{"formula": "bare Rh(111) slab", "case": "N atom (bonded to 2 C and Ta; one of 2 alike) of intact adsorbed Ta(NMe2)5, coverage 1.01 per nm²", "xc": "r²SCAN ΔSCF on r²SCAN+rVV10 geometries", "remark": "not checked against measurements; at best metastable, as a reacted form is lower; the hole is probably overscreened in this small cell; a charge-transfer final state, so the main line may lie higher", "core-level N 1s binding-energy shift (relative to N bonded to 2 C and Ta in gaseous Ta(NMe2)5, 1.44, 1.45 and 2.03 Å from its heavy neighbours, after adding the adsorbate-free surface's work function) [eV]": 0.23, "final-state (screening) part of the N 1s shift (relative to N bonded to 2 C and Ta in gaseous Ta(NMe2)5, 1.44, 1.45 and 2.03 Å from its heavy neighbours, after adding the adsorbate-free surface's work function) [eV]": -1.74}
{"formula": "2H-AlN", "case": "oxygen at an interstitial site, charge 0, atom: N with 1 O at 1.47 Å and 3 Al at 1.84 to 2.00 Å, 1.5 Å from the defect", "xc": "r²SCAN ΔSCF", "remark": "such values missed their lab check", "N 1s XPS chemical shift relative to the defect-free host [eV]": 1.38, "initial-state contribution to the N 1s core-level shift relative to the perfect crystal [eV]": 1.22, "screening contribution to the N 1s binding-energy shift with respect to the pristine crystal [eV]": 0.16}